Relaxed structures from a DFT study of interstitial H near the interface of SiO2 on the polar faces of Al0.25Ga0.75N

They can include metastable forms and reference structures, such as a clean host or a free molecule. Learned potentials proposed many of the starting structures, and made any amorphous part.

A periodic cell (Al20Ga59H7N75O73Si33, charge +1), relaxed in r2SCAN:
267
Lattice="11.4786 0 0 -0.4415 11.4701 0 0.8757 -0.6175 24.9292" pbc="T T T"
N 2.288 8.835 0.435
N 8.492 7.169 0.483
N 4.623 11.068 0.57
N 9.397 4.154 0.686
N 6.237 4.888 0.743
N 3.285 5.713 0.715
N 0.154 6.443 0.701
N 5.416 7.93 0.684
N 1.028 3.393 0.845
N 10.749 9.56 0.841
N 7.785 10.327 0.833
N 1.877 0.413 0.86
N 10.371 1.131 0.924
N 7.222 1.903 0.864
N 4.129 2.697 0.948
Ga 8.025 5.403 1.245
Ga 10.289 7.709 1.221
Ga 4.078 9.31 1.167
Ga 6.791 0.083 1.332
Ga 3.74 0.848 1.291
Ga 11.149 4.697 1.332
Ga 1.913 7.029 1.253
Ga 7.228 8.518 1.272
Al 1.046 10.065 1.269
Al 0.591 1.654 1.447
Ga 9.012 2.389 1.398
Ga 2.779 3.971 1.419
Al 5.011 6.163 1.351
Al 9.485 10.855 1.426
Ga 5.906 3.165 1.492
N 8.027 5.456 3.248
N 10.271 7.724 3.21
N 7.158 8.494 3.236
N 4.084 9.25 3.188
N 1.098 9.984 3.194
N 6.776 0.091 3.293
N 3.726 0.857 3.277
N 0.628 1.645 3.315
N 8.974 2.409 3.348
N 11.165 4.691 3.283
N 4.999 6.229 3.265
N 1.969 7.013 3.252
N 9.447 10.798 3.305
N 5.906 3.209 3.412
N 2.805 3.998 3.358
Al 5.396 8.025 3.708
Ga 1.949 0.328 3.867
Ga 10.327 1.128 3.921
Ga 4.117 2.653 3.937
Ga 1.026 3.435 3.939
Ga 9.388 4.213 3.921
Al 6.311 4.976 3.906
Al 3.254 5.748 3.894
Ga 0.159 6.481 3.865
Ga 8.516 7.23 3.878
Al 2.373 8.761 3.865
Ga 10.783 9.504 3.856
Ga 7.666 10.283 3.898
Ga 4.574 11.033 3.899
Ga 7.212 1.877 3.958
H 6.152 7.234 5.512
N 5.486 7.987 5.721
N 1.949 0.332 5.818
N 6.306 4.999 5.822
N 3.209 5.735 5.81
N 0.183 6.45 5.846
N 2.436 8.721 5.801
N 10.79 9.511 5.81
N 10.329 1.123 5.859
N 7.195 1.843 5.898
N 4.118 2.639 5.884
N 0.985 3.439 5.874
N 9.433 4.225 5.874
N 8.511 7.262 5.851
N 7.65 10.342 5.867
N 4.622 10.975 5.875
Al 1.916 6.977 6.425
Al 6.776 0.097 6.487
Ga 3.709 0.825 6.477
Ga 0.625 1.617 6.474
Ga 8.987 2.402 6.459
Ga 5.902 3.173 6.489
Ga 2.76 3.924 6.462
Al 11.18 4.696 6.457
Ga 8.082 5.467 6.535
Ga 10.319 7.744 6.463
Al 4.141 9.249 6.458
Ga 1.073 10.027 6.458
Ga 9.467 10.801 6.452
Ga 4.909 6.09 6.615
Ga 7.309 8.602 6.58
N 11.189 4.667 8.341
N 1.936 6.953 8.322
N 6.772 0.104 8.382
N 3.687 0.874 8.43
N 0.662 1.569 8.417
N 8.985 2.382 8.377
N 5.872 3.227 8.442
N 2.815 3.911 8.396
N 10.284 7.771 8.411
N 4.199 9.209 8.352
N 1.085 10.085 8.423
N 9.453 10.765 8.388
N 8.037 5.446 8.482
N 5.051 6.231 8.537
N 7.147 8.489 8.491
Al 4.124 2.667 8.95
Ga 2.389 8.745 8.933
Ga 10.321 1.101 8.985
Ga 7.218 1.908 9.035
Ga 1.032 3.383 9.048
Ga 9.426 4.161 9.03
Ga 0.125 6.461 8.957
Ga 7.679 10.303 9.038
Ga 4.575 11.037 9.036
Al 1.97 0.362 9.058
Ga 3.247 5.671 9.08
Ga 8.536 7.233 9.132
Ga 10.793 9.537 9.093
Al 6.334 4.935 9.166
Al 5.431 8.005 9.177
N 4.095 2.725 10.783
N 10.309 1.115 10.885
N 9.44 4.099 10.937
N 0.16 6.488 10.877
N 2.374 8.678 10.864
N 7.709 10.291 10.943
N 2.005 0.388 11.005
N 7.262 1.913 10.982
N 0.998 3.304 10.99
N 3.199 5.716 11.048
N 4.544 11.016 11.019
N 6.324 4.925 11.111
N 8.546 7.241 11.063
N 10.842 9.578 11.089
Al 1.875 6.953 11.238
N 5.352 8.073 11.152
Ga 6.803 0.112 11.54
Ga 3.817 1 11.529
Ga 11.204 4.668 11.535
Al 0.559 1.532 11.572
Al 9.031 2.364 11.569
Ga 5.825 3.075 11.598
Ga 1.194 10.053 11.602
Ga 9.45 10.832 11.575
Ga 2.752 3.877 11.674
Ga 8.171 5.402 11.68
Ga 7.229 8.538 11.706
Al 3.952 9.334 11.674
Ga 4.982 6.207 11.821
Ga 10.342 7.74 11.763
O 5.069 1.956 13.033
O 2.669 9.767 13.108
O 11.718 0.93 13.183
H 2.803 3.753 13.189
O 6.95 -0.07 13.306
O 9.321 2.121 13.258
O 11.41 5.145 13.267
H 10.549 7.86 13.275
O 8.715 5.252 13.384
O 7.528 8.906 13.472
O 4.997 6.019 13.637
O 9.093 11.025 13.744
Si 10.306 1.071 13.974
Si 7.503 10.401 14.06
Si 10.104 5.233 14.201
Si 5.207 2.266 14.649
O 3.272 7.693 14.569
Si 3.006 9.277 14.681
O 6.39 3.404 14.752
O 4.403 10.035 14.898
Si 4.133 6.358 14.96
O 3.736 2.721 15.14
O 10.166 3.987 15.218
O 2.989 5.232 15.239
O 10.113 6.547 15.181
O 10.637 1.447 15.506
O 5.609 1.01 15.567
O 6.92 10.469 15.578
O 1.159 3.228 15.685
Si 2.691 3.748 15.824
O 1.899 9.537 15.825
O 7.757 5.592 15.877
Si 5.369 10.909 15.862
Si 11.074 2.946 16.022
Si 7.122 4.079 16.051
O 5.028 6.606 16.327
Si 8.953 6.668 16.286
O 8.645 8.266 16.511
O 10.93 9.653 16.64
O 8.131 3.014 16.733
O 5.91 4.285 17.113
Si 0.972 9.389 17.168
Si 9.482 9.391 17.346
O 4.86 10.558 17.345
O 2.981 3.78 17.39
O 10.619 3.062 17.582
O 8.626 10.746 17.621
Si 5.578 5.777 17.651
O 9.463 6.176 17.743
O 1.075 7.927 17.906
Si 9.059 2.968 18.075
O 1.44 10.53 18.243
O 6.911 6.286 18.474
Si 3.129 4.611 18.747
O 4.381 5.644 18.718
O 9.884 8.907 18.846
Si 5.365 -0.462 18.899
Si 8.472 0.035 18.95
O 8.87 1.589 18.871
Si 8.417 5.781 18.919
O 1.82 5.535 18.971
O 6.897 -0.082 19.144
O 4.487 0.89 19.115
O 8.563 4.167 19.063
Si 1.376 7.06 19.271
Si 1.684 -0.371 19.765
O 3.396 3.437 19.812
O 4.448 9.723 19.788
O 2.097 1.18 19.964
O 2.595 7.81 20.02
Si 3.581 1.856 20.073
Si 9.952 9.839 20.183
O 11.189 10.868 20.188
O 8.889 6.498 20.284
O 11.567 6.885 20.262
O 8.653 10.78 20.262
Si 3.265 9.107 20.713
O 2.147 10.272 20.82
Si 10.178 7.124 21.044
O 10.035 8.716 21.324
O 4.332 1.896 21.503
O 5.793 -0.253 22.062
O 3.641 8.662 22.241
Si 5.248 1.157 22.581
O 10.104 6.451 22.554
O 5.344 4.17 23.237
O 1.538 7.315 23.237
O 6.149 8.636 23.159
O 11.482 4.266 23.286
O 2.747 4.702 23.336
O 6.449 1.926 23.369
O 10.187 1.908 23.389
O 8.78 4.107 23.385
O 7.397 6.247 23.392
O 1.552 0.889 23.497
O 4.682 6.6 23.533
Si 2.684 8.383 23.535
Ga 6.027 10.38 23.497
O 8.213 -0.563 23.556
O 8.734 8.321 23.575
O 10.35 10.343 23.614
O 4.138 0.641 23.731
Ga 7.019 3.706 23.713
Ga 1.182 5.572 23.665
Si 8.958 6.732 23.664
O 1.989 9.864 23.671
Si 10.206 3.455 23.794
Si 4.199 5.069 23.837
Si 6.15 7.231 23.826
Ga 11.285 0.59 23.865
Si 2.717 -0.055 24.024
Si 8.874 9.854 23.985
H 1.932 2.766 24.748
H 11.569 9.036 24.748
H 8.062 1.261 24.766
H 5.099 2.125 24.863

A periodic cell (Al20Ga59H7N75O73Si33, net moment 1 μB), relaxed in r2SCAN:
267
Lattice="11.4786 0 0 -0.4415 11.4701 0 0.8757 -0.6175 24.9292" pbc="T T T"
N 2.257 8.854 0.404
N 8.468 7.187 0.473
N 4.59 11.083 0.534
N 9.366 4.171 0.658
N 6.21 4.908 0.721
N 3.264 5.735 0.692
N 0.126 6.459 0.667
N 5.397 7.947 0.651
N 1.835 0.425 0.834
N 7.186 1.92 0.835
N 1 3.411 0.819
N 10.716 9.572 0.806
N 7.752 10.345 0.789
N 10.339 1.151 0.892
N 4.094 2.722 0.929
Ga 4.048 9.325 1.138
Ga 7.996 5.418 1.229
Ga 1.885 7.044 1.227
Ga 10.262 7.722 1.202
Ga 7.205 8.537 1.241
Al 1.01 10.079 1.245
Ga 6.756 0.097 1.301
Ga 3.703 0.868 1.254
Ga 11.117 4.714 1.303
Al 4.988 6.189 1.338
Al 0.556 1.672 1.422
Ga 8.975 2.404 1.367
Ga 2.747 3.996 1.401
Al 9.451 10.871 1.387
Ga 5.872 3.184 1.472
N 4.045 9.269 3.134
N 3.675 0.88 3.239
N 7.985 5.457 3.222
N 1.938 7.022 3.227
N 10.235 7.727 3.179
N 7.147 8.511 3.183
N 1.053 9.996 3.161
N 6.727 0.103 3.255
N 0.583 1.663 3.286
N 8.928 2.42 3.312
N 2.767 4.021 3.34
N 11.125 4.703 3.252
N 4.973 6.26 3.256
N 9.402 10.811 3.261
N 5.861 3.224 3.389
Al 5.397 8.074 3.69
Ga 1.902 0.342 3.838
Ga 0.126 6.491 3.845
Ga 8.473 7.23 3.849
Al 2.336 8.777 3.832
Ga 10.733 9.512 3.82
Ga 10.279 1.138 3.884
Ga 7.167 1.885 3.926
Ga 4.072 2.667 3.916
Ga 0.983 3.451 3.913
Ga 9.348 4.22 3.896
Al 6.27 4.993 3.895
Al 3.229 5.767 3.877
Ga 7.622 10.295 3.865
Ga 4.519 11.052 3.868
H 4.87 7.341 5.65
N 5.366 8.231 5.616
N 1.877 0.343 5.784
N 10.255 1.114 5.814
N 0.928 3.446 5.846
N 9.389 4.218 5.843
N 6.279 4.931 5.807
N 3.203 5.751 5.807
N 0.15 6.451 5.817
N 8.458 7.228 5.802
N 2.356 8.741 5.759
N 10.707 9.508 5.762
N 7.555 10.298 5.819
N 4.53 11.052 5.839
N 7.153 1.82 5.862
N 4.056 2.659 5.864
Al 6.708 0.078 6.449
Ga 0.543 1.615 6.436
Ga 8.935 2.399 6.435
Al 11.126 4.705 6.439
Al 1.879 6.997 6.419
Ga 10.25 7.735 6.421
Al 4.035 9.341 6.431
Ga 0.985 10.026 6.413
Ga 9.365 10.783 6.401
Ga 3.625 0.854 6.465
Ga 5.86 3.104 6.487
Ga 2.686 3.918 6.459
Ga 8.038 5.454 6.517
Ga 7.153 8.502 6.466
Ga 4.881 5.786 6.734
N 6.685 0.097 8.337
N 8.909 2.387 8.347
N 11.123 4.669 8.318
N 1.877 6.958 8.305
N 4.107 9.212 8.321
N 9.35 10.769 8.321
N 3.598 0.876 8.421
N 0.568 1.578 8.366
N 5.799 3.214 8.438
N 2.757 3.917 8.395
N 10.203 7.745 8.351
N 7.061 8.456 8.405
N 0.983 10.071 8.353
N 7.965 5.422 8.459
N 4.984 6.182 8.567
Ga 10.231 1.091 8.947
Ga 0.064 6.472 8.938
Al 1.85 0.338 8.993
Ga 7.153 1.883 9.021
Al 4.053 2.662 8.968
Ga 0.96 3.381 9.025
Ga 9.364 4.157 9.024
Ga 2.294 8.766 8.954
Ga 10.682 9.525 9.019
Ga 7.583 10.272 8.97
Ga 4.498 11.014 9.012
Ga 3.147 5.683 9.126
Ga 8.453 7.222 9.088
Al 5.358 7.996 9.129
Al 6.292 4.906 9.213
N 10.219 1.115 10.845
N 4.034 2.685 10.818
N 11.573 6.502 10.847
N 1.846 0.375 10.89
N 7.2 1.893 10.948
N 9.379 4.098 10.935
N 2.279 8.715 10.859
N 10.649 9.548 10.946
N 7.585 10.287 10.874
N 0.936 3.32 10.956
N 8.458 7.213 11.015
N 4.449 10.979 11
N 6.27 4.909 11.145
N 3.116 5.723 11.091
N 5.311 8.036 11.071
Ga 3.629 0.904 11.312
Al 1.794 7.001 11.293
Ga 6.697 0.105 11.524
Al 0.477 1.546 11.5
Ga 11.151 4.69 11.511
Ga 9.334 10.82 11.494
Al 8.956 2.355 11.554
Ga 5.783 3.055 11.634
Ga 7.158 8.527 11.647
Ga 2.68 3.862 11.7
Ga 8.13 5.404 11.714
Ga 10.242 7.76 11.701
Al 3.909 9.239 11.684
Ga 0.954 10.033 11.714
Ga 4.926 6.222 11.832
O 11.677 1.063 13.137
O 5.279 2.109 13.138
H 2.743 3.699 13.213
O 11.447 5.179 13.233
H 10.435 7.85 13.215
O 6.895 -0.132 13.278
O 9.232 2.138 13.252
O 3.162 9.143 13.267
O 8.764 5.302 13.405
O 7.549 8.891 13.401
O 4.983 6.224 13.658
O 9.077 11.049 13.657
Si 10.271 1.109 13.928
Si 7.509 10.38 14
Si 10.166 5.256 14.205
Si 5.387 2.34 14.734
O 6.491 3.536 14.933
Si 3.224 9.184 14.889
Si 4.331 6.31 15.135
O 4.35 10.299 15.126
O 3.878 2.667 15.228
O 10.293 3.988 15.2
O 10.213 6.544 15.223
O 3.148 5.186 15.252
O 3.61 7.721 15.397
O 10.662 1.447 15.462
O 7.012 10.441 15.543
O 5.903 1.123 15.659
O 1.29 3.184 15.659
Si 2.816 3.712 15.841
O 1.882 9.524 15.772
Si 5.526 11.011 15.947
Si 11.196 2.917 15.976
O 7.968 5.491 16.061
Si 7.316 3.993 16.245
O 5.378 6.256 16.398
Si 9.108 6.634 16.386
O 8.71 8.214 16.594
O 10.935 9.69 16.708
O 8.361 2.886 16.793
Si 1.01 9.413 17.139
O 3.091 3.786 17.415
Si 9.503 9.372 17.422
O 6.227 4.084 17.456
O 5.191 10.659 17.478
O 10.836 3.014 17.566
O 8.587 10.683 17.742
Si 5.814 5.604 17.828
O 9.679 6.197 17.842
O 1.108 7.975 17.939
Si 9.305 2.894 18.124
O 1.517 10.565 18.196
O 7.114 6.204 18.641
Si 3.23 4.628 18.762
O 4.541 5.587 18.813
O 1.95 5.597 18.926
O 9.931 8.872 18.912
Si 5.526 -0.367 19.018
O 9.155 1.536 18.968
Si 8.646 5.727 19.003
Si 8.579 0.039 19.09
O 8.839 4.116 19.101
O 4.559 0.934 19.167
Si 1.492 7.104 19.27
O 7.013 0.108 19.395
Si 1.756 -0.352 19.716
O 4.584 9.782 19.845
O 2.132 1.206 19.927
O 3.405 3.466 19.855
O 2.732 7.86 19.983
Si 3.606 1.887 20.088
Si 10.059 9.811 20.232
O 11.269 10.865 20.156
O 11.744 6.871 20.335
O 9.088 6.435 20.383
O 8.749 10.729 20.38
Si 3.362 9.158 20.709
O 2.232 10.312 20.777
Si 10.357 7.112 21.118
O 10.226 8.704 21.379
O 4.307 1.928 21.542
O 5.76 -0.23 22.069
O 3.662 8.705 22.255
Si 5.229 1.178 22.601
O 10.22 6.473 22.648
O 6.17 8.643 23.121
O 5.33 4.182 23.217
O 1.544 7.324 23.194
O 8.769 4.127 23.349
O 11.495 4.232 23.27
O 2.733 4.728 23.315
O 6.437 1.944 23.378
O 10.145 1.917 23.362
O 7.416 6.266 23.365
O 8.187 -0.547 23.516
O 1.527 0.91 23.465
O 4.689 6.611 23.5
O 8.747 8.338 23.523
Si 2.667 8.408 23.513
Ga 6.004 10.38 23.481
Ga 1.156 5.587 23.634
O 1.952 9.882 23.633
O 10.326 10.37 23.585
O 4.113 0.653 23.741
Ga 7.008 3.731 23.697
Si 8.976 6.753 23.658
Ga 11.26 0.614 23.836
Si 10.188 3.464 23.767
Si 4.187 5.089 23.813
Si 6.155 7.24 23.795
Si 8.849 9.873 23.945
Si 2.683 -0.04 24.001
H 8.017 1.282 24.738
H 1.906 2.786 24.722
H 11.539 9.042 24.713
H 5.066 2.164 24.846

A periodic cell (Al20Ga59H7N75O73Si33, charge -1), relaxed in r2SCAN:
267
Lattice="11.4786 0 0 -0.4415 11.4701 0 0.8757 -0.6175 24.9292" pbc="T T T"
N 2.289 8.831 0.423
N 8.494 7.164 0.48
N 4.619 11.053 0.569
N 9.397 4.148 0.678
N 6.238 4.88 0.73
N 3.29 5.701 0.695
N 0.154 6.436 0.688
N 5.42 7.923 0.664
N 1.873 0.413 0.846
N 1.019 3.384 0.83
N 10.74 9.556 0.825
N 7.778 10.325 0.823
N 10.366 1.124 0.919
N 7.218 1.893 0.866
N 4.135 2.677 0.936
Ga 10.293 7.702 1.237
Ga 4.088 9.289 1.203
Ga 3.74 0.832 1.315
Ga 11.149 4.695 1.345
Ga 8.024 5.397 1.259
Ga 1.916 7.018 1.254
Ga 7.223 8.51 1.289
Al 1.038 10.063 1.261
Ga 6.781 0.075 1.357
Ga 9.006 2.385 1.409
Ga 2.78 3.952 1.399
Al 5.015 6.162 1.359
Al 9.476 10.848 1.434
Al 0.586 1.648 1.454
Ga 5.904 3.163 1.504
N 8.025 5.444 3.241
N 5.002 6.209 3.248
N 1.973 7.005 3.223
N 10.282 7.712 3.21
N 7.175 8.482 3.223
N 4.101 9.215 3.187
N 1.083 9.989 3.163
N 6.761 0.079 3.302
N 3.724 0.835 3.281
N 0.617 1.639 3.312
N 8.966 2.402 3.349
N 2.799 3.968 3.321
N 11.167 4.692 3.286
N 9.436 10.793 3.301
N 5.902 3.204 3.412
Al 5.436 7.984 3.831
Al 2.364 8.764 3.848
Ga 1.942 0.321 3.874
Ga 10.317 1.119 3.932
Ga 4.114 2.639 3.945
Ga 1.027 3.43 3.943
Ga 9.387 4.21 3.932
Al 6.304 4.98 3.939
Al 3.254 5.722 3.875
Ga 0.185 6.483 3.904
Ga 8.518 7.218 3.892
Ga 10.777 9.499 3.859
Ga 7.654 10.267 3.916
Ga 4.561 10.989 3.944
Ga 7.198 1.867 3.975
N 3.211 5.666 5.738
N 5.494 8.043 5.699
N 2.337 8.793 5.727
N 1.925 0.351 5.818
N 6.3 4.99 5.831
N 8.546 7.241 5.843
N 10.754 9.518 5.805
N 10.308 1.114 5.864
N 7.177 1.832 5.908
N 4.112 2.618 5.883
N 0.98 3.434 5.872
N 9.44 4.22 5.876
N 0.237 6.461 5.873
N 7.624 10.317 5.87
N 4.583 10.949 5.904
Ga 2.776 3.932 6.439
Ga 1.042 10.037 6.429
Ga 9.421 10.782 6.447
Al 6.741 0.069 6.484
Ga 3.705 0.803 6.477
Ga 0.607 1.624 6.468
Ga 8.97 2.401 6.455
Ga 5.885 3.201 6.488
Al 11.194 4.712 6.454
Ga 8.058 5.467 6.516
Ga 4.925 6.325 6.52
Al 2.07 7.018 6.469
Ga 10.332 7.731 6.452
Ga 7.191 8.504 6.476
Al 4.105 9.106 6.486
H 3.674 7.508 7.104
N 11.175 4.658 8.342
N 6.762 0.111 8.385
N 3.666 0.89 8.44
N 0.645 1.577 8.416
N 8.974 2.383 8.377
N 2.81 3.917 8.386
N 1.882 6.944 8.405
N 10.263 7.769 8.406
N 4.191 9.277 8.43
N 1.064 10.09 8.41
N 9.434 10.767 8.388
N 5.864 3.221 8.451
N 8.038 5.439 8.477
N 7.128 8.479 8.456
N 5.086 6.225 8.555
Al 4.113 2.677 8.941
Ga 2.391 8.76 8.919
Al 1.952 0.364 9.033
Ga 10.306 1.103 8.969
Ga 7.206 1.906 9.022
Ga 1.033 3.393 9.032
Ga 9.414 4.162 9.021
Ga 3.285 5.682 9.037
Ga 0.086 6.454 8.953
Ga 7.649 10.277 8.997
Ga 4.563 11.059 9.041
Al 6.328 4.94 9.148
Ga 8.503 7.24 9.101
Ga 10.777 9.53 9.058
Al 5.417 8.007 9.163
N 4.083 2.726 10.786
N 10.298 1.119 10.88
N 9.431 4.1 10.94
N 0.128 6.484 10.886
N 2.353 8.693 10.864
N 7.684 10.288 10.923
N 1.978 0.384 10.992
N 7.256 1.912 10.978
N 0.991 3.308 10.984
N 3.199 5.715 11.036
N 4.531 11.033 11.044
N 6.319 4.923 11.12
Al 1.864 6.95 11.127
N 8.526 7.241 11.051
N 10.818 9.571 11.068
N 5.34 8.08 11.168
Ga 6.79 0.116 11.533
Ga 3.787 0.996 11.486
Ga 11.196 4.669 11.528
Ga 9.428 10.827 11.508
Al 0.547 1.541 11.557
Al 9.017 2.366 11.561
Ga 5.821 3.078 11.586
Ga 1.164 10.046 11.553
Ga 2.745 3.891 11.663
Ga 8.161 5.405 11.671
Ga 10.319 7.737 11.747
Ga 7.212 8.537 11.695
Al 3.938 9.337 11.664
Ga 4.971 6.213 11.803
O 5.096 1.999 13.05
O 2.694 9.741 13.123
O 11.721 0.969 13.184
H 2.788 3.759 13.182
O 6.962 -0.053 13.306
O 9.31 2.132 13.257
O 11.399 5.112 13.276
H 10.512 7.866 13.262
O 8.703 5.268 13.392
O 7.534 8.918 13.465
O 4.99 6.048 13.64
O 9.102 11.036 13.762
Si 10.303 1.082 13.961
Si 7.519 10.413 14.046
Si 10.094 5.234 14.196
Si 5.228 2.284 14.653
O 3.289 7.71 14.679
Si 3.02 9.292 14.692
O 6.4 3.429 14.79
O 4.404 10.067 14.927
Si 4.152 6.364 14.977
O 3.752 2.718 15.163
O 10.156 4.004 15.244
O 10.117 6.549 15.187
O 3.008 5.236 15.261
O 10.636 1.46 15.5
O 5.642 1.034 15.582
O 6.941 10.477 15.572
O 1.166 3.238 15.691
Si 2.702 3.75 15.826
O 1.892 9.573 15.824
O 7.772 5.588 15.917
Si 5.398 10.93 15.862
Si 11.079 2.953 16.015
Si 7.141 4.073 16.087
O 5.066 6.578 16.345
Si 8.969 6.669 16.298
O 8.648 8.266 16.529
O 10.921 9.675 16.653
O 8.15 3.001 16.759
O 5.947 4.267 17.173
Si 0.972 9.411 17.162
O 2.988 3.78 17.398
Si 9.476 9.4 17.358
O 4.917 10.575 17.358
O 10.644 3.057 17.588
O 8.608 10.747 17.646
Si 5.602 5.766 17.677
O 9.486 6.186 17.758
O 1.073 7.948 17.906
Si 9.089 2.966 18.091
O 1.44 10.55 18.241
O 6.931 6.285 18.506
Si 3.135 4.618 18.748
O 4.395 5.642 18.736
Si 5.379 -0.44 18.907
O 8.907 1.59 18.899
Si 8.444 5.785 18.934
O 9.885 8.915 18.855
Si 8.477 0.044 18.979
O 1.83 5.553 18.954
O 4.478 0.904 19.092
O 8.598 4.171 19.076
O 6.901 -0.035 19.189
Si 1.386 7.076 19.266
Si 1.688 -0.361 19.766
O 3.386 3.447 19.821
O 4.453 9.744 19.788
O 2.102 1.188 19.969
O 2.613 7.825 20.001
Si 3.587 1.865 20.071
Si 9.962 9.843 20.195
O 11.189 10.886 20.18
O 8.913 6.506 20.296
O 11.585 6.888 20.264
O 8.656 10.773 20.283
Si 3.275 9.116 20.717
O 2.147 10.273 20.813
Si 10.203 7.126 21.064
O 10.073 8.72 21.328
O 4.365 1.894 21.48
O 5.786 -0.272 22.073
O 3.646 8.659 22.234
Si 5.256 1.148 22.581
O 10.119 6.453 22.564
O 6.16 8.627 23.133
O 5.352 4.166 23.213
O 1.553 7.307 23.216
O 11.483 4.265 23.27
O 2.756 4.704 23.31
O 6.458 1.921 23.352
O 10.2 1.909 23.367
O 8.782 4.092 23.361
O 7.409 6.248 23.378
O 8.205 -0.571 23.535
O 1.545 0.873 23.47
O 4.692 6.594 23.512
Si 2.693 8.376 23.542
Ga 6.019 10.363 23.52
O 8.748 8.323 23.557
O 10.338 10.349 23.59
O 4.124 0.657 23.708
Ga 7.022 3.704 23.723
Ga 1.19 5.565 23.671
Si 8.964 6.736 23.675
O 2.001 9.862 23.652
Si 10.209 3.453 23.79
Si 4.208 5.063 23.827
Si 6.156 7.228 23.82
Ga 11.282 0.588 23.875
Si 2.715 -0.055 24.019
Si 8.867 9.856 23.984
H 1.908 2.754 24.734
H 11.55 9.026 24.734
H 8.056 1.247 24.769
H 5.115 2.091 24.853
